First-principles data

- Br2CuLi in P4/mmm: GGA-PBE heat of formation -0.87 eV/atom
- Ta2Nb2Si3Ge in Pm, -1.5% biaxial strain in the (001) plane: TPSS density of states within about 0.2 eV of the Fermi energy 0.355 states/eV per atom
- GeO4Sn in Cmmm, (010) plane strained biaxially by +1.5%: HSE06 calculated band gap E_g 1.94 eV
- Ta (tantalum) in Fm-3m: r²SCAN density of states within about 0.2 eV of the Fermi energy 1.106 states/eV per atom, average band velocity magnitude at E_F 5.827 10⁵ m/s
- CsF6KSn in P3m1: SevenNet-l3i5 (machine-learned potential) Hill shear modulus 4.21 GPa, Hill Young's modulus E_H 11.08 GPa, elastic modulus C11 30.88 GPa, elastic modulus C12 10.73 GPa, elastic modulus C13 5.28 GPa, elastic modulus C33 8.14 GPa
- O6PbSnTi2 in P4/mmm, pressure: 6 GPa: r²SCAN lattice parameter along the a axis 3.887 angstrom, unit-cell edge length c 7.774 angstrom, density 7.317 g/cm³, mean nearest-neighbor separation 2.101 angstrom, minimum first-shell coordination distance d_min of O 1.934 angstrom, maximum first-shell O–neighbour separation r_max 1.953 angstrom
- Cd4SSeTe2 in P3m1, (0001) plane strained biaxially by -1.5%: WC mean atomic volume 29.7 Å³ per atom
- K2LiS4V in Fddd, (001) biaxial strain, ε_∥ = +2%, ε_⊥ = 0: LDA electron effective mass m* 1.44 mₑ